First-principles data

We ran PET-OMat-S (machine-learned potential) on Ga2MgSe3Te [P1] (P1-type order, 42% pairs of dissimilar atoms) and found that its bulk modulus K is 30 GPa.

We ran DFT (r2SCAN) on YGe3 (yttrium germanide) [Cmcm] ((100) biaxial strain, ε = +2%) and found that its electronic density of states near the Fermi level (within about 0.2 eV) is 0.301 states/eV per atom, its strain energy is 8.029 meV atom⁻¹ and its average in-plane normal stress (+ tensile, − compressive) is 3.079 GPa.

We ran r2SCAN+rVV10 on HfGeO4 (hafnium germanate) [I4_1/a] and found that its computed VBM–CBM gap is 4.90 eV.

When BaCaTi2O6 (barium calcium titanium oxide) [Amm2] is calculated with DFT (PBEsol), the average electron effective mass is 0.67 m_e.

We ran DFT (PBEsol) on RbIn2TiCl6 [R3] (+1.5% biaxial strain in the (0001) plane) and found that its strain component in the direction normal to (0001) is -3.389 %.

We ran DFT (r2SCAN) on BaCaMg4Bi4 intermetallic [Cmmm] and found that its computed minimum direct band gap is 0.325 eV.

We ran GW (G0W0@PBEsol) on C7H6P2 [P2_1] and found that its computed minimum direct band gap is 4.223 eV.

When MgLiAsO4 [I-4] is calculated with hybrid DFT (HSE06), the frequency of the lowest Γ-point optical mode (negative values denote imaginary frequencies) is 200.8 cm^-1.

When Nb2Au4Cd3 intermetallic [P-3m1] (same cell size and shape as Zr2Au4Cd3) is calculated with PET-MAD-S 1.6 (machine-learned potential), the C44 is 24.25 GPa, the Poisson's ratio (Voigt–Reuss–Hill average) is 0.362, the longitudinal sound velocity vl (polycrystalline) is 3.167 km/s, the isotropic aggregate VS is 1.472 km/s and the Debye characteristic temperature from elastic data is 183.6 K.

We ran GLLB-SC on Al2Te3 (aluminum telluride) [I4_1md] (+1.2% uniaxial deformation along [110]) and found that its computed minimum direct band gap is 3.212 eV. When unstrained Al2Te3 (wurtzite, P63mc) is measured, the optical gap is 2.2 eV (300 K).

We ran rVV10 on CO2 (carbon dioxide) [P4_2/mnm] (at a pressure of 2 GPa) (remark: doubtful: two programs disagree under rVV10) and found that its harmonic average of the effective mass of holes over crystal directions is 2.359 m_e.

We ran PET-OMAD-S (machine-learned potential) on TaMo intermetallic [C2/m] and found that its modulus of rigidity (Hill average) is 75.91 GPa, its modulus of elasticity (Hill average) is 204.3 GPa, its Poisson's ratio (Voigt–Reuss–Hill average) is 0.346, its longitudinal sound velocity vl (polycrystalline) is 4.790 km/s, its isotropic aggregate VS is 2.325 km/s and its Debye characteristic temperature from elastic data is 306.3 K.

When CH4N2S (thiourea) [P2_1/c] (at a pressure of 4 GPa) is calculated with HISS, the computed VBM–CBM gap is 5.69 eV.

We ran DFT (r2SCAN) on 15R-zinc sulphide and found that its enthalpy of formation is -1.00 eV per atom. As measured, ZnS (zinc blende, F-43m) has a formation enthalpy of -203 kJ/mol (298 K).

When Nb2SSeTe2 [P3m1] (P3m1-type order, 10% pairs of dissimilar atoms) is calculated with hybrid DFT (HSE06) (remark: doubtful: it includes the strain energy of another functional's geometry), the energy relative to the P3m1 ordering with 0% unlike pairs is -0.802 meV atom⁻¹.

We ran hybrid DFT (HSE06) on Ti2InAl intermetallic [P4/mmm] ((100) biaxial strain, ε = -1.6%) and found that its computed VBM–CBM gap is 0.00 eV.